DFT results

[r2SCAN+U shifted to the HSE06 gap] Mg₁₄CoVO₁₆ (P4/mmm): refractive index extrapolated to infinite wavelength = 1.74, high-frequency dielectric constant = 3.02, index of refraction n for 589 nm light = 1.76, birefringence Δn at long wavelengths = 0.014, Δn(589 nm) = 0.011, threshold energy for direct absorption of 1 per micrometer = 2.52 eV
[DFT (r2SCAN)] CsSn₂(AsO₄)₃ (R-3c): electron density-of-states effective mass = 0.35 mₑ, Nc at 300 K = 5.1e+18 per cm³, energy separation between the two lowest conduction bands = 1.93 eV, mh* = 14 mₑ, mdh* = 11 mₑ, effective DOS Nv (T = 300 K) = 9.1e+20 per cm³